Computed values

Formula, Space group, System, Method, Remark, Result, expt.
Ge2SSe, Pmn21, +1.2% biaxial strain in the (010) plane, rev-vdW-DF2, -, longest distance from Se to its first shell of neighbours 2.595 Å; strain normal to the (010) plane -0.547 %, -
Nb1 O4 Zr1, R-3m, uniaxial strain ∥ [11-20]: -0.75%, DFT (PBE), -, "density of states within about 0.2 eV of the Fermi level 0.963 states/eV per atom; energy relative to the unstrained cell 0.399 meV/atom; uniaxial stress, positive in tension -1.510 GPa", -
YScInN3, Imm2, -, DFT-LDA, -, volume 12.3 Å³ per atom, -
Ge2 Si3, Cm, -, DFT (PBE), doubtful: it includes the strain energy of another functional's geometry, energy of formation 0.02 eV per atom, -
NbWMoSi6, Imm2, at 4 GPa, r2SCAN meta-GGA, -, volume 13.5 Å³ per atom, -
Br2 Cs1 H1 Pb1, P4/mmm, -, MS2, -, theoretical band gap 0.00 eV, -
VMoO5 (vanadyl molybdate), I4mm, -, DFT (PBE), -, density of states within about 0.2 eV of the Fermi level 0.300 states/eV per atom, -
Mg3Sb2 (trimagnesium diantimonide), P-3m1, -, GW (G0W0 from LDA), -, theoretical smallest direct gap 1.622 eV, -
Pt3 Re1 S1 Se7, P3m1, -, DFT-LDA, -, energy of formation -0.27 eV per atom, -
rock-salt CsCl, Fm-3m, -, HSE06 hybrid DFT, -, theoretical band gap 6.10 eV, CsCl (Pm-3m): band gap 8.3 eV
D019 Ti3Ga, P6_3/mmc, -, DFT (PBEsol), doubtful, density of states within about 0.2 eV of the Fermi level 0.742 states/eV per atom, -
Br6 Fe1 V1, -, "two-dimensional structure, -1.6% equibiaxial in-plane strain", DFT (PBEsol), not the ground state, net moment 0.76 μB per atom, -